Calculated properties

HfScRb$_2$O$_3$N (Pmm2) | r²SCAN+rVV10 | net magnetic moment 0.00 μB/atom
Be$_8$Ge$_8$P$_{15}$N (P1) | r2SCAN meta-GGA | net magnetic moment 0.00 μB/atom
Mg$_4$K$_3$CsF$_{12}$ (Cmcm) | r2SCAN meta-GGA | net magnetic moment 0.00 μB/atom
Fe$_6$Ba$_4$O$_{12}$Se (I-43m) | r²SCAN+U+rVV10 | net magnetic moment 0.00 μB/atom